Relaxed structures from a DFT study of interstitial Zn at the As core of the Frank partial of vacancy type in GaAs (F-43m)

They can include metastable forms and reference structures, such as a clean host or a free molecule. Learned potentials proposed many of the starting structures, and made any amorphous part.

The defect in the dipole's cell (As308Ga308Zn), relaxed in r2SCAN:
617
Lattice="21.3215 -21.2769 -1.8854 20.0624 21.2769 1.9412 0 0 16.0337" pbc="T T T"
As 23.981 -11.875 0.049
As 30.841 -11.166 0.012
Ga 26.302 -11.041 0.025
As 26.299 -8.581 0.033
Ga 28.539 -7.596 0.009
As 33.069 -7.418 0.04
Ga 7.86 -6.658 0.045
As 28.51 -5.189 0.023
Ga 24.011 -4.542 0.042
As 7.902 -4.194 0.037
Ga 30.555 -3.867 0.036
Ga 10.266 -3.643 -0.034
Ga 3.353 -2.964 0.03
As 24.102 -2.108 0.039
Ga 29.539 -1.688 0.036
Ga 26.363 -1.218 0.022
As 3.496 -0.479 0.043
As 37.713 -0.347 0.049
As 19.113 -18.339 0.09
Ga 21.503 -17.579 0.09
As 21.595 -15.116 0.071
Ga 23.955 -14.339 0.054
Ga 16.952 -14.102 0.077
As 17.008 -11.638 0.071
Ga 19.354 -10.95 0.065
Ga 12.433 -10.412 0.079
As 19.384 -8.5 0.063
As 12.449 -7.96 0.091
Ga 21.706 -7.755 0.053
Ga 14.817 -7.402 0.063
Ga 35.277 -6.241 0.056
As 21.711 -5.309 0.053
As 14.848 -4.971 0.068
Ga 17.193 -4.337 0.068
As 35.281 -3.718 0.053
Ga 37.641 -2.842 0.057
As 17.249 -1.916 0.089
Ga 19.562 -1.174 0.068
Ga 12.693 -0.748 0.129
As 12.656 1.587 0.837
Ga 9.476 7.665 1.812
As 7.406 6.188 1.932
As 14.096 7.688 1.929
Ga 11.687 11.376 1.922
Ga 27.477 -14.294 2.022
As 27.484 -11.784 2.04
Ga 29.673 -10.57 2.032
As 29.755 -8.113 2.043
Ga 25.157 -7.765 2.04
Ga 31.892 -6.752 2.048
As 25.153 -5.313 2.043
Ga 27.409 -4.373 2.028
As 31.886 -4.246 2.046
As 4.492 -3.853 2.035
Ga 6.878 -3.203 2.048
As 27.725 -1.943 2.031
Ga 22.996 -1.248 2.048
As 34.068 -0.295 2.042
Ga 4.801 0.309 2.029
Ga 31.875 1 2.03
As 22.986 1.18 2.044
Ga 25.293 1.957 2.032
As 4.997 2.81 2.002
As 32.158 3.48 2.022
Ga 7.434 3.586 2.003
Ga 34.544 4.033 2.024
As 25.296 4.363 2.021
As 18.509 4.529 2.027
Ga 27.643 4.927 2.02
Ga 20.805 5.304 2.017
As 34.657 6.518 2.013
As 27.725 7.358 2.005
As 20.842 7.742 1.994
Ga 30.104 7.86 2.008
Ga 23.157 8.477 1.997
Ga 16.342 8.597 1.971
As 30.126 10.315 2
As 23.184 10.918 1.983
As 16.312 11.04 1.953
Ga 25.524 11.594 1.99
Ga 18.616 11.872 1.967
As 25.557 14.039 1.979
As 18.639 14.328 1.957
Ga 20.978 15.104 1.967
As 21.044 17.564 1.959
As 22.688 -18.407 2.099
Ga 17.944 -17.488 2.093
As 25.132 -15.148 2.062
As 18.071 -15.01 2.08
Ga 20.433 -14.277 2.076
As 20.488 -11.814 2.068
As 13.552 -11.341 2.073
Ga 22.825 -11.046 2.055
Ga 15.905 -10.722 2.076
As 22.847 -8.587 2.054
As 15.928 -8.273 2.078
As 8.959 -7.578 2.057
Ga 18.274 -7.627 2.069
Ga 11.309 -6.979 2.067
As 18.298 -5.189 2.073
As 11.323 -4.498 2.068
Ga 20.611 -4.455 2.061
Ga 13.735 -4.156 2.088
Ga 34.056 -2.918 2.05
As 20.69 -2.018 2.062
As 13.731 -1.766 2.116
Ga 16.094 -1.088 2.083
As 7.134 -0.703 2.057
Ga 38.954 0.459 2.052
As 16.247 1.31 2.074
Ga 18.516 2.099 2.056
Ga 13.946 5.298 2.159
As 11.532 4.842 2.66
As 12.712 1.545 3.367
As 10.843 6.982 3.698
Ga 12.918 8.324 3.92
As 12.898 10.749 3.93
As 15.152 14.266 3.946
As 17.505 17.606 3.95
As 19.971 20.879 3.948
Ga 26.283 -11.04 4.046
As 26.286 -8.578 4.049
As 12.453 -7.947 4.048
Ga 28.508 -7.557 4.039
As 33.074 -7.444 4.047
As 28.492 -5.162 4.045
Ga 30.55 -3.862 4.048
Ga 3.35 -2.963 4.03
Ga 29.536 -1.684 4.021
Ga 26.364 -1.222 4.046
As 3.492 -0.478 4.006
Ga 1.159 0.398 3.998
As 30.534 0.509 4.039
Ga 35.362 0.523 4.038
As 26.394 1.157 4.046
Ga 21.855 2.021 4.046
Ga 15.04 2.132 4.003
As 35.622 3.052 4.032
Ga 3.762 3.65 3.983
As 28.734 4.121 4.043
As 21.903 4.455 4.029
Ga 31.123 4.48 4.038
Ga 24.212 5.193 4.039
Ga 17.437 5.357 4.045
As 31.214 6.936 4.018
Ga 33.579 7.478 4.021
As 24.271 7.622 4.002
As 17.446 7.788 3.991
Ga 26.611 8.272 3.988
Ga 19.74 8.59 4.001
As 26.642 10.704 3.988
As 19.75 11.037 3.978
Ga 29.017 11.241 4.002
Ga 15.14 11.791 3.956
Ga 22.075 11.794 3.985
As 22.116 14.248 3.975
Ga 24.468 14.955 3.985
Ga 17.47 15.138 3.958
Ga 19.873 18.402 3.958
As 19.112 -18.341 4.101
Ga 21.501 -17.582 4.104
As 21.59 -15.119 4.084
Ga 23.948 -14.343 4.072
Ga 16.952 -14.108 4.084
As 23.969 -11.877 4.064
As 17.009 -11.644 4.077
Ga 19.355 -10.952 4.074
Ga 12.44 -10.4 4.062
As 19.386 -8.501 4.072
Ga 21.709 -7.757 4.061
Ga 14.819 -7.388 4.093
Ga 7.862 -6.649 4.064
Ga 35.277 -6.25 4.06
As 21.714 -5.311 4.063
As 14.846 -4.954 4.11
Ga 24.015 -4.545 4.051
Ga 17.192 -4.329 4.078
As 7.904 -4.179 4.071
As 35.281 -3.724 4.051
Ga 37.639 -2.844 4.064
As 24.103 -2.11 4.055
As 17.251 -1.908 4.071
Ga 19.563 -1.166 4.057
Ga 12.696 -0.769 4.123
As 37.711 -0.348 4.054
As 19.554 1.265 4.085
As 8.554 2.597 4.057
As 15.175 4.521 4.079
Ga 10.272 -3.655 4.173
Ga 8.242 0.094 4.153
Ga 10.996 3.136 4.291
As 10.351 -1.23 4.814
Ga 28.61 1.832 4.801
Ga 9.545 7.381 5.795
As 9.588 9.921 5.84
As 7.354 6.156 5.9
As 14.002 7.531 5.943
Ga 11.685 11.339 5.931
As 27.496 -11.8 6.04
Ga 29.714 -10.64 5.968
As 29.772 -8.164 6.01
Ga 31.891 -6.761 6.043
As 31.888 -4.25 6.05
As 4.469 -3.853 6.042
As 34.127 -0.327 6.049
Ga 4.665 0.336 6.03
Ga 31.934 0.879 6.04
As 22.938 1.171 6.048
Ga 25.217 1.918 6.039
As 4.95 2.82 5.995
As 32.155 3.416 6.031
Ga 7.366 3.605 6.014
Ga 34.53 4.024 6.035
As 25.334 4.346 6.027
Ga 27.666 5.062 6.025
Ga 20.811 5.295 6.041
As 34.655 6.51 6.027
As 27.711 7.458 6.013
As 20.862 7.737 6
Ga 30.108 7.88 6.016
Ga 16.257 8.522 5.985
Ga 23.172 8.482 6.005
As 30.135 10.331 6.009
As 23.191 10.922 5.991
As 16.286 10.987 5.964
Ga 25.535 11.581 5.999
Ga 18.594 11.847 5.978
As 25.564 14.033 5.992
As 18.628 14.31 5.966
Ga 20.97 15.096 5.974
As 21.041 17.559 5.964
As 22.694 -18.405 6.113
Ga 17.941 -17.488 6.102
As 25.143 -15.148 6.076
As 18.069 -15.009 6.091
Ga 20.431 -14.277 6.088
Ga 27.499 -14.309 6.051
As 20.486 -11.813 6.08
As 13.542 -11.32 6.079
Ga 22.821 -11.044 6.071
Ga 15.904 -10.737 6.083
As 22.845 -8.585 6.067
As 15.931 -8.293 6.083
Ga 25.154 -7.763 6.057
As 8.978 -7.583 6.064
Ga 18.273 -7.629 6.077
Ga 11.362 -7.099 6.078
As 25.153 -5.31 6.058
As 18.293 -5.193 6.08
As 11.411 -4.67 6.084
Ga 20.606 -4.459 6.067
Ga 27.404 -4.361 6.053
Ga 13.742 -4.007 6.099
Ga 6.836 -3.175 6.067
Ga 34.072 -2.939 6.056
As 20.66 -2.024 6.07
As 27.74 -1.934 6.05
As 13.85 -1.555 6.134
Ga 22.971 -1.257 6.057
Ga 16.201 -1.03 6.085
As 6.922 -0.644 6.09
Ga 38.96 0.456 6.061
As 16.046 1.373 6.117
Ga 18.383 2.114 6.072
As 18.512 4.539 6.067
Ga 13.903 5.078 6.07
As 12.127 3.41 6.405
As 10.383 -1.191 7.343
Ga 28.61 1.833 7.273
As 10.702 6.89 7.825
Ga 12.835 8.218 7.935
As 12.876 10.679 7.935
Ga 28.538 -7.598 8.03
As 33.071 -7.44 8.05
As 28.509 -5.191 8.042
As 7.917 -4.179 8.049
Ga 10.279 -3.624 7.985
Ga 3.354 -2.958 8.047
Ga 26.359 -1.215 8.042
Ga 8.334 0.205 7.964
Ga 1.162 0.399 8.036
As 30.533 0.508 8.039
As 26.394 1.164 8.034
As 19.561 1.262 8.048
As 8.585 2.825 8.03
As 35.621 3.048 8.039
Ga 3.77 3.652 8.003
As 28.732 4.127 8.013
As 21.917 4.453 8.043
Ga 31.123 4.481 8.019
Ga 24.222 5.194 8.018
As 31.214 6.937 8.019
Ga 33.575 7.492 8.025
As 24.271 7.622 8.015
As 17.454 7.787 7.984
Ga 26.612 8.271 8.035
Ga 19.747 8.589 7.993
As 26.642 10.703 8.014
As 19.753 11.035 7.983
Ga 29.015 11.24 8.012
Ga 15.113 11.767 7.958
Ga 22.077 11.794 7.992
As 22.113 14.248 7.982
As 15.144 14.253 7.953
Ga 24.462 14.954 7.988
Ga 17.464 15.132 7.965
As 17.504 17.604 7.957
Ga 19.877 18.404 7.966
As 19.992 20.882 7.958
As 19.111 -18.34 8.108
Ga 21.499 -17.578 8.112
As 21.596 -15.116 8.092
Ga 23.956 -14.339 8.084
Ga 16.954 -14.104 8.095
As 23.98 -11.875 8.071
As 17.009 -11.64 8.09
Ga 19.354 -10.95 8.084
Ga 26.302 -11.045 8.055
Ga 12.435 -10.41 8.094
As 26.298 -8.584 8.055
As 19.385 -8.5 8.081
As 12.45 -7.955 8.106
Ga 21.706 -7.755 8.072
Ga 14.816 -7.391 8.076
Ga 7.869 -6.649 8.061
Ga 35.275 -6.251 8.069
As 21.71 -5.308 8.072
As 14.846 -4.956 8.076
Ga 24.01 -4.542 8.06
Ga 17.191 -4.325 8.084
Ga 30.553 -3.867 8.054
As 35.281 -3.725 8.067
Ga 37.639 -2.845 8.073
As 24.099 -2.107 8.058
As 17.239 -1.904 8.108
Ga 29.538 -1.687 8.052
Ga 19.555 -1.169 8.086
Ga 12.702 -0.594 8.112
As 3.498 -0.473 8.06
As 37.71 -0.35 8.066
Ga 35.361 0.52 8.062
Ga 21.86 2.019 8.053
Ga 10.713 4.386 8.119
As 15.125 4.525 8.108
Ga 17.396 5.358 8.075
Ga 14.955 2.122 8.225
As 12.603 1.739 8.891
Ga 9.481 7.585 9.796
As 14.097 7.67 9.939
As 9.534 10.046 9.896
Ga 11.687 11.348 9.931
Ga 29.702 -10.606 10.045
As 29.765 -8.141 10.048
Ga 27.408 -4.373 10.045
As 4.505 -3.841 10.049
Ga 6.894 -3.178 10.05
As 27.724 -1.943 10.048
As 7.176 -0.666 10.039
Ga 4.817 0.312 10.038
Ga 31.875 0.999 10.047
Ga 25.292 1.959 10.049
As 4.972 2.814 10.021
As 32.158 3.48 10.038
Ga 7.376 3.607 10.019
Ga 34.544 4.033 10.041
As 25.295 4.364 10.042
Ga 27.643 4.927 10.038
Ga 20.818 5.308 10.046
As 7.372 6.185 9.954
As 34.658 6.517 10.03
As 27.726 7.359 10.023
As 20.848 7.746 10.011
Ga 30.106 7.86 10.026
Ga 23.162 8.482 10.014
Ga 16.341 8.595 9.979
As 30.129 10.315 10.017
As 23.19 10.924 10
As 16.31 11.036 9.968
Ga 25.53 11.602 10.006
Ga 18.616 11.872 9.982
As 25.565 14.049 9.995
As 18.639 14.327 9.973
Ga 20.979 15.106 9.984
As 21.045 17.566 9.976
As 22.69 -18.407 10.118
Ga 17.943 -17.489 10.112
As 25.143 -15.15 10.089
As 18.071 -15.011 10.099
Ga 20.434 -14.278 10.097
Ga 27.496 -14.304 10.072
As 20.488 -11.814 10.087
As 27.495 -11.794 10.065
As 13.552 -11.34 10.088
Ga 22.825 -11.046 10.077
Ga 15.904 -10.72 10.09
As 22.847 -8.587 10.073
As 15.927 -8.269 10.09
Ga 25.157 -7.765 10.06
As 8.961 -7.578 10.071
Ga 18.273 -7.623 10.085
Ga 11.311 -6.976 10.079
Ga 31.894 -6.765 10.057
As 25.153 -5.313 10.06
As 18.295 -5.185 10.088
As 11.325 -4.494 10.083
Ga 20.609 -4.453 10.077
As 31.889 -4.256 10.057
Ga 13.731 -4.121 10.085
Ga 34.056 -2.923 10.064
As 20.684 -2.015 10.079
As 13.698 -1.724 10.099
Ga 22.991 -1.246 10.066
Ga 16.074 -1.075 10.103
As 34.067 -0.298 10.058
Ga 38.953 0.458 10.068
As 22.984 1.181 10.059
As 16.256 1.32 10.103
Ga 18.522 2.1 10.075
As 18.527 4.531 10.066
Ga 13.991 5.274 10.115
As 11.578 4.75 10.466
As 12.77 1.467 11.421
As 10.854 6.896 11.662
Ga 12.906 8.293 11.927
As 12.893 10.728 11.941
Ga 28.517 -7.567 12.044
Ga 3.353 -2.964 12.044
Ga 29.538 -1.687 12.034
As 3.498 -0.481 12.013
Ga 1.164 0.398 12.011
Ga 15.051 2.131 12.037
As 8.564 2.58 12.023
As 35.621 3.051 12.049
Ga 3.763 3.648 12.014
As 31.214 6.936 12.035
Ga 33.579 7.478 12.037
As 24.27 7.623 12.02
As 17.439 7.792 12.005
Ga 26.611 8.273 12.006
Ga 19.737 8.59 12.013
As 26.643 10.706 12.004
As 19.751 11.039 11.993
Ga 29.018 11.241 12.017
Ga 15.132 11.785 11.969
Ga 22.077 11.797 12
As 15.15 14.262 11.961
As 22.121 14.253 11.99
Ga 24.475 14.964 12.001
Ga 17.469 15.136 11.974
As 17.504 17.605 11.966
Ga 19.872 18.402 11.975
As 19.969 20.879 11.965
As 19.115 -18.34 12.119
Ga 21.505 -17.583 12.124
As 21.595 -15.119 12.103
Ga 23.956 -14.345 12.094
Ga 16.95 -14.107 12.1
As 23.975 -11.878 12.082
As 17.007 -11.642 12.093
Ga 19.353 -10.951 12.09
Ga 26.291 -11.042 12.064
Ga 12.44 -10.4 12.076
As 26.291 -8.579 12.065
As 19.385 -8.5 12.087
As 12.451 -7.948 12.061
Ga 21.708 -7.756 12.078
Ga 14.816 -7.382 12.1
As 33.077 -7.443 12.058
Ga 7.858 -6.655 12.075
Ga 35.278 -6.247 12.074
As 21.713 -5.31 12.078
As 28.497 -5.17 12.055
As 14.84 -4.946 12.108
Ga 24.014 -4.544 12.067
Ga 17.188 -4.33 12.094
As 7.898 -4.188 12.075
Ga 30.553 -3.866 12.059
As 35.282 -3.723 12.067
Ga 37.64 -2.842 12.08
As 24.102 -2.109 12.07
As 17.242 -1.909 12.084
Ga 19.556 -1.167 12.074
Ga 26.364 -1.223 12.063
As 37.711 -0.347 12.071
As 30.535 0.507 12.056
Ga 35.361 0.522 12.054
As 26.394 1.157 12.062
As 19.56 1.265 12.103
Ga 21.859 2.021 12.065
Ga 11.045 3.048 12.142
As 28.735 4.12 12.06
As 15.136 4.524 12.104
As 21.904 4.455 12.058
Ga 31.124 4.48 12.055
Ga 24.213 5.195 12.062
Ga 17.409 5.358 12.065
Ga 10.266 -3.668 12.189
Ga 12.684 -0.817 12.169
Ga 8.251 0.086 12.166
As 10.34 -1.262 12.847
Ga 28.611 1.83 12.817
Ga 9.619 7.307 13.818
As 7.399 6.111 13.932
As 9.617 9.894 13.853
Ga 11.681 11.339 13.941
Ga 29.729 -10.64 13.967
As 29.775 -8.162 14.022
Ga 4.662 0.325 14.043
As 4.972 2.806 14.009
As 32.156 3.416 14.047
Ga 7.413 3.549 14.023
As 25.337 4.345 14.046
As 11.54 4.445 14.049
Ga 27.669 5.062 14.042
As 34.654 6.51 14.044
As 27.711 7.457 14.03
As 14.025 7.595 13.97
As 20.852 7.736 14.017
Ga 30.108 7.88 14.033
Ga 23.165 8.479 14.022
Ga 16.27 8.56 14
As 30.134 10.331 14.025
As 23.186 10.919 14.008
As 16.294 11.014 13.981
Ga 25.531 11.577 14.014
Ga 18.601 11.859 13.993
As 25.56 14.028 14.008
As 18.632 14.319 13.982
Ga 20.973 15.1 13.99
As 21.044 17.561 13.979
As 22.707 -18.406 14.13
Ga 17.941 -17.487 14.119
As 25.162 -15.152 14.092
As 18.068 -15.008 14.107
Ga 20.429 -14.276 14.102
Ga 27.528 -14.319 14.06
As 20.485 -11.812 14.095
As 27.509 -11.805 14.053
As 13.541 -11.32 14.095
Ga 22.821 -11.043 14.084
Ga 15.902 -10.734 14.097
As 22.846 -8.584 14.082
As 15.928 -8.29 14.095
Ga 25.156 -7.76 14.069
As 8.972 -7.587 14.08
Ga 18.271 -7.631 14.092
Ga 11.359 -7.11 14.094
Ga 31.893 -6.761 14.055
As 25.154 -5.309 14.071
As 18.292 -5.195 14.094
As 11.406 -4.688 14.101
Ga 20.605 -4.461 14.083
Ga 27.408 -4.366 14.063
As 31.888 -4.249 14.064
Ga 13.743 -4.044 14.117
As 4.459 -3.867 14.057
Ga 6.826 -3.206 14.074
Ga 34.072 -2.938 14.072
As 20.66 -2.026 14.084
As 27.743 -1.938 14.062
Ga 22.972 -1.258 14.072
Ga 16.199 -1.048 14.109
As 6.903 -0.687 14.079
As 34.128 -0.327 14.066
Ga 38.963 0.457 14.077
Ga 31.934 0.878 14.057
As 22.941 1.169 14.067
As 16.065 1.359 14.129
Ga 25.219 1.917 14.057
Ga 18.396 2.114 14.092
Ga 34.529 4.024 14.052
As 18.482 4.54 14.09
Ga 13.876 5.157 14.078
Ga 20.79 5.296 14.062
As 13.854 -1.604 14.161
Ga 11.006 2.037 14.95
Ga 28.611 1.833 15.29
As 10.351 -1.216 15.379
As 10.76 7.034 15.919
Ga 8.232 0.129 16.003
As 8.61 2.661 16.026
Ga 3.793 3.646 16.017
As 28.734 4.126 16.029
Ga 31.124 4.482 16.036
Ga 24.219 5.192 16.031
As 31.213 6.938 16.036
Ga 33.575 7.493 16.041
As 24.267 7.62 16.03
As 17.437 7.781 16.002
Ga 12.857 8.31 15.961
Ga 19.734 8.578 16.012
As 12.893 10.746 15.958
As 26.637 10.699 16.03
As 19.745 11.028 15.999
Ga 29.01 11.238 16.028
Ga 15.129 11.8 15.979
Ga 22.069 11.786 16.009
As 22.106 14.24 15.998
As 15.151 14.276 15.972
Ga 24.454 14.943 16.005
Ga 17.471 15.144 15.982
As 17.509 17.612 15.974
Ga 19.882 18.408 15.983
As 19.997 20.884 15.973
Ga 1.165 0.399 16.052
As 30.533 0.508 16.055
Ga 35.363 0.521 16.079
As 26.396 1.161 16.051
As 19.564 1.258 16.068
Ga 21.862 2.017 16.072
As 35.621 3.049 16.056
As 15.019 4.524 16.134
As 21.913 4.451 16.055
Ga 17.324 5.347 16.086
Ga 26.608 8.268 16.051
Ga 14.986 2.119 16.212
Zn 10.768 4.595 16.379
